First-principles data

Within r2SCAN meta-GGA, rhombohedral Sc2NiCu3 (#166) is found to have a formation enthalpy of -0.28 eV per atom.
Within PBE0, CuInS2 (C222) is found to have a computed minimum direct band gap of 1.92 eV, a mass density of 4.69 g cm⁻³ and an E_compound − E_competing phases of -80 meV atom⁻¹. As measured, CuInS2 (chalcopyrite, I-42d) has a density of 4.75 g/cm³. As measured, CuInS2 (tetragonal, I-42d) has a band gap of 1.5 eV (direct).
Within HSEsol, cubic In27BiAs26 (#216) is found to have a formation enthalpy of -0.32 eV per atom.
Within HSE06, as a correction to r2SCAN+rVV10, the (100) surface plane of orthorhombic Cs4Mg3As2S2 (#66) is found to have an IP (HSE06) of 2.24 eV and an EA (HSE06, most stable surface) of -0.46 eV.